Computed values

crystal & symmetry & method & result \\
\hline
AgLi$_2$Sn & F-43m, cubic & DFT (r2SCAN) & intraband plasma frequency Ω$_p$ 6.6 eV; root mean square electron velocity on the Fermi surface 1.06 ×10⁶ m/s; DOS at E$_F$ summed over both spin channels 0.26 per eV per atom; λ$_e$-ph 0.36; transport e-ph coupling strength (λ$_{tr}$) 0.35; phonon energy ħω where cumulative λ$_{tr}$(ω) reaches λ$_{tr}$/2 14 meV \\
Pt$_6$Si$_5$ & P2$_1$/m, monoclinic & DFT-PBEsol & intraband plasma frequency Ω$_p$ 3.0 eV; root mean square electron velocity on the Fermi surface 0.65 ×10⁶ m/s; logarithmic moment ω$_{ln}$ of the Eliashberg function 9.5 meV; ħω̄_2 18 meV; electron-phonon coupling constant λ times mean square phonon energy 100 meV²; phonon energy at 50% of the integrated e-ph coupling strength λ 8.4 meV \\